| Crystal | Case | Method | Remark | Result |
|---|---|---|---|---|
| bare W(110) | reaction MoCp2H2 → MoH(C5H5)2* + H* (MoCp2H2 = bis(cyclopentadienyl)dihydridomolybdenum) at a full inhibitor layer of butanethiol (bound by BuSH → C4H9S* + ½ H2; 6.1 per nm²), less one molecule per cell,, 1.48 nm² cell | rev-vdW-DF2//r2SCAN+rVV10 | not checked against measurements; from a constrained structure, not a true saddle; other bonds change too; the inhibitors move aside, over an unknown barrier; the reference layer relaxed to a lower form; the top may be a constrained point on the way into the layer | transition-state energy (relative to the separated reactants) 1.55 eV; shift of the transition-state energy by the inhibitor (inhibited less uninhibited surface, each at its best site) 6.03 eV |
| amorphous HfO₂ with 6.7×10¹⁴ OH/cm² | reaction O-[C3H9Si]* + Hf(NO3)4 → O-Hf(NO3)3* + [C3H9Si]NO3 at a full inhibitor layer of (dimethylamino)trimethylsilane (bound by SiMe3(NMe2) + H* → SiC3H9* + C2H7N; 2.5 per nm²), 1.19 nm² periodic slab, gas held at 10 Pa | transition-state theory on optB88-vdW//r2SCAN+rVV10 | not checked against measurements; one patch of a glass that a learned potential made; with estimated vibrations | log10 of the net rate per site in s⁻¹, ignoring competing reactions (150 °C) -16.4; log10 of the net rate per site in s⁻¹, ignoring competing reactions (250 °C) -14.0; log10 of the net rate per site in s⁻¹, ignoring competing reactions (350 °C) -12.3 |
| Cu(111) (clean surface) | reaction [C4H9S]* + SiH3(NSi2H6) → NSi2H6* + [C4H9S]SiH3 at a full inhibitor layer of butanethiol (bound by BuSH → C4H9S* + ½ H2; 6.1 per nm²), 1.48 nm² periodic slab, gas held at 10 Pa | transition-state theory on optB88-vdW//r2SCAN+rVV10 | not checked against measurements; a surface atom is drawn up, over an unknown barrier; from a constrained structure, not a true saddle; the final products' energy is unknown; with estimated vibrations | log10 of the net rate per site in s⁻¹, ignoring competing reactions (150 °C) -58.1; log10 of the net rate per site in s⁻¹, ignoring competing reactions (250 °C) -47.4; log10 of the net rate per site in s⁻¹, ignoring competing reactions (350 °C) -40.1 |
| dried amorphous SiO2, with strained, exposed Si and 1.4 free OH per nm² | reaction [C6H5N]H* + Ru(EtCp)2 → [C6H5N]Ru(EtCp)* + EtCpH (Ru(EtCp)2 = bis(ethylcyclopentadienyl)ruthenium) at a full inhibitor layer of aniline (bound by aniline → C6H6N* + H*; 1.4 per nm²), 1.45 nm² cell, gas at 10 Pa | transition-state theory on rev-vdW-DF2//r2SCAN+rVV10 | not checked against measurements; one patch of a glass that a learned potential made; the slab has a lower form; with estimated vibrations | log10 of the net rate per site in s⁻¹, ignoring competing reactions (150 °C) -27.5; log10 of the net rate per site in s⁻¹, ignoring competing reactions (250 °C) -22.9; log10 of the net rate per site in s⁻¹, ignoring competing reactions (350 °C) -19.7 |
| clean (100)-oriented TiN surface | MoCl5 adsorbed on a full inhibitor layer of octylphosphonic acid (bound by OctPO3H2 → PC8H18O3* + ½ H2; 5.0 per nm²), 1.78 nm² of surface per supercell | transition-state theory on optB88-vdW//r2SCAN+rVV10 | not checked against measurements; the adsorbed precursor is ionized, so this holds only at about one per cell; with estimated vibrations | Arrhenius activation energy of molecular desorption (400 °C) 0.98 eV; log10 of the rate constant of molecular desorption in s⁻¹ (250 °C) 7.4; log10 of the rate constant of molecular desorption in s⁻¹ (400 °C) 9.5; log10 of the rate constant of molecular desorption in s⁻¹ (550 °C) 10.8 |
| Ru(0001) (clean surface) | tris(tert-butoxy)(hydroxy)silane adsorbed on a full inhibitor layer of (dimethylamino)trimethylsilane (bound by SiMe3(NMe2) → SiC5H14N* + ½ H2; 1.9 per nm²), less one molecule per cell,, 1.57 nm² of surface per supercell | transition-state theory on optB88-vdW//r2SCAN+rVV10 | not checked against measurements; with estimated vibrations | Arrhenius activation energy of molecular desorption (250 °C) 1.32 eV; log10 of the rate constant of molecular desorption in s⁻¹ (150 °C) 4.0; log10 of the rate constant of molecular desorption in s⁻¹ (250 °C) 7.0; log10 of the rate constant of molecular desorption in s⁻¹ (350 °C) 9.0 |